DFT results

[PBEsol] indium gallium zinc oxide (ZnInGaO₄) in R3m, No. 160, platinum at the gallium position, ordered structure, neutral charge state with 1 unpaired electron (remark: its small supercell probably lowers the symmetry): minimum platinum–oxygen separation r_min = 2.00 Å, bond-stretching force constant k between Pt and its nearest O neighbor = 12.7 eV/Å², distance between Pt and its 2nd closest neighboring O atom = 2.01 Å, Pt–O stretching force constant for the 2nd nearest O atom = 9.7 eV/Å², distance between Pt and its 3rd closest O neighbor = 2.02 Å, Pt–O bond-stretching force constant k (3rd closest O atom) = 12.1 eV/Å²